Calculated properties

Ir(CH$_{3}$C(CH$_{2}$)CH$_{3}$)F$_{5}$(ads) on IrAl(110) (Al/Ir termination) / optB88-vdW//rev-vdW-DF2 (remark: the same calculation in rev-vdW-DF2 missed its lab check) / E$_{f}$ (vs. Ir(s), CH$_{4}$(g), HF(g), H$_{2}$(g)): 2.55 eV